| compound | space group | system | theory | density of states within about 0.4 eV of the Fermi energy [states/eV per atom] |
|---|---|---|---|---|
| hexagonal In2PdPtTi2 | P-6m2, no. 187 | Zn_{In} (next to 3 Pd, 2 Pt and 6 Ti), on 1 of 12 sublattice sites | r2SCAN+SOC | 0.662 |
| Zr2NiGe2 | C2/m | - | PBEsol | 0.522 |